Calculated properties

At the r2SCAN level, Ba2CaZn3Ge4 (space group P-4m2, no. 115) shows an imaginary dielectric function ε_2 (interband only) at 3 eV of 15 and an imaginary dielectric function ε_2 (interband only) at 5 eV of 6.5.